Simulation summary

1. CaZnF4(010) slab (Cmmm), thickness t = 10.6 Å: GGA-PBEsol ionization energy 7.58 eV
2. CaCdF4(100) slab (C2/m), thickness t = 18.7 Å: PBEsol+D3 electron affinity 3.51 eV
3. Mg4TeSe3 (P-43m): GGA-PBE hole mass (harmonic mean over directions) 0.484 m_e, shear modulus (Hill average) 15.19 GPa, Young's modulus (Hill average) 40.68 GPa, highest zone-centre vibration of the computed cell 307.2 cm⁻¹, energy of mixing from MgTe and MgSe in the F-43m structure 15.79 meV/atom, Poisson's ratio (Hill average) 0.339
4. HfTiN (Pmn21), (100) surface, 4.7 Å film: BLYP calculated band gap 0.00 eV